DD-PBE0 predicts that diffusion of the interstitial H along the Σ19 (331)[1-10] symmetric tilt grain boundary in diamond-cubic Si (defect charge state -1) (remark: not checked against measurements; no finite-size charge correction) has an activation energy for migration along [1-10] of 0.21 eV.

optB86b-vdW on r2SCAN geometries gives Mo diffusing by the vacancy mechanism in NiSi₂ (nickel disilicide) (space group Fm-3m) (substitutional on the Ni site, paired with V_Ni) (remark: not checked against measurements; an upper bound; activation energies built on it missed their lab check) a 3D migration barrier of 2.76 eV and an energy of the highest solute–vacancy exchange transition state above the lowest-energy solute–vacancy pair of 2.70 eV.